Formula, Space group, Theory, Remark, Result
AgGaTeSe, I212121, r2SCAN, -, average distance from Se to its 4 nearest neighbors 2.550 Å
S2Se2V3, Cm, r2SCAN, -, average distance from Se to its 4 nearest neighbors 2.518 Å; average distance from S to its 4 nearest neighbors 2.418 Å
Hg8S6SeTe, Pm, r2SCAN, -, average distance from Se to its 4 nearest neighbors 2.687 Å; average distance from Te to its 4 nearest neighbors 2.808 Å
MgZn5SSe5, Pm, HSE06, -, average distance from Se to its 4 nearest neighbors 2.479 Å
S3Se2Te2Zn7, Imm2, r2SCAN, -, average distance from Se to its 4 nearest neighbors 2.452 Å
Cd3SSe2TeZn, Amm2, PBEsol, -, average distance from Se to its 4 nearest neighbors 2.604 Å
Au2HgSSeSiTe2, Cm, PBEsol, -, average distance from Se to its 4 nearest neighbors 2.625 Å; average distance from Te to its 4 nearest neighbors 2.702 Å
Nb2Pt2S6SeTe, Cm, r2SCAN+D3(BJ), -, average distance from Se to its 4 nearest neighbors 2.752 Å; average distance from Te to its 4 nearest neighbors 2.841 Å
AgHg2InS2Se2, Fmm2, r2SCAN, -, average distance from Se to its 4 nearest neighbors 2.652 Å
Ba2Cd2Se3SO16, P1, r2SCAN, -, average distance from Se to its 4 nearest neighbors 1.657 Å
Li2CdSiTeSe3, Cm, HSE06, -, average distance from Se to its 4 nearest neighbors 2.515 Å; average distance from Te to its 4 nearest neighbors 2.688 Å
CuInSSe, Cc, r2SCAN, -, average distance from Se to its 4 nearest neighbors 2.528 Å; average distance from S to its 4 nearest neighbors 2.397 Å
Cu2Ga2Mn2SSe5, P1, PBEsol, not the ground state, average distance from Se to its 4 nearest neighbors 2.450 Å
ordered HgSe0.25S0.75, Cm, PBEsol, -, average distance from Se to its 4 nearest neighbors 2.635 Å; average distance from S to its 4 nearest neighbors 2.553 Å
Cd6TeSe5, P1, PBEsol, -, average distance from Se to its 4 nearest neighbors 2.666 Å